Calculated properties

[HSE06] Cu2InAlSe3S in #1: E_form = -0.73 eV/atom
[HSE06] HfTiGe2C4 in #156: cell volume per atom = 13.3 Å^3/atom
[PBEsol] Ba3SrAu2O4Cl2 in #8: E_form = -2.12 eV/atom
[GLLB-SC] ordered AlP0.5Sb0.5 in #115, +2% biaxial strain in the (110) plane, other dimensions held: calculated bandgap = 1.36 eV